DFT results

Formula & Symmetry & Theory & Onset of direct absorption at 1 per μm [eV] & Calculated onset above band gap [eV] & Onset of direct absorption at 10 per μm [eV] & Direct absorption at 589 nm [per μm] & Efficiency of an ideal solar cell 0.5 μm thick by direct absorption [%] \\
\hline
C$_{11}$H$_{16}$N$_6$O$_6$ & P$\bar{1}$ & r2SCAN+rVV10 shifted to the HSE06 gap & 4.67 & 0.04 & 5.05 & 0.00 & 0.0 \\
phenakite-type lithium zinc orthophosphate & - & r2SCAN shifted to the HSE06 gap & 6.91 & 0.65 & 7.65 & 0.00 & 0.0 \\
CaMg$_2$Ga$_2$N$_4$ & Cm & r2SCAN shifted to the HSE06 gap & 2.90 & 0.03 & 3.80 & 0.00 & 5.7 \\
Mg(BF$_4$)$_2$ (magnesium fluoroborate) & C2/m & r2SCAN+rVV10 shifted to the HSE06 gap & 11.03 & 0.21 & 12.15 & 0.00 & 0.0 \\
Ga$_3$AlBr$_6$ & Cmc2$_1$ & r2SCAN+rVV10 shifted to the HSE06 gap & 3.65 & 0.15 & 4.07 & 0.00 & 0.7 \\
KLiBaBr$_4$ & P2$_1$/m & r2SCAN+rVV10 shifted to the HSE06 gap & 5.70 & 0.37 & 6.39 & 0.00 & 0.0 \\
LiSiH$_6$I & P1 & r2SCAN+rVV10 shifted to the HSE06 gap & 5.92 & 0.07 & 6.31 & 0.00 & 0.0 \\
BiZnO$_2$F & P4mm & r2SCAN shifted to the HSE06 gap & 3.90 & 1.29 & 4.96 & 0.00 & 0.1 \\
K3Zn(NO3)Cl4 & Pnma & r2SCAN shifted to the HSE06 gap & 6.31 & 0.82 & 6.58 & 0.00 & 0.0 \\
PbCoPaO$_5$ & C2/c & r2SCAN+U shifted to the HSE06 gap & 2.87 & 0.12 & 3.45 & 0.00 & 5.2 \\
LiZnPSe$_4$ & I$\bar{4}$ & r2SCAN+rVV10 shifted to the HSE06 gap & 3.16 & 0.55 & 3.55 & 0.00 & 2.7 \\
ScCrBr$_6$ & P$\bar{3}$1c & r2SCAN+U+rVV10 shifted to the HSE06 gap & 3.30 & 0.09 & 3.33 & 0.00 & 2.2 \\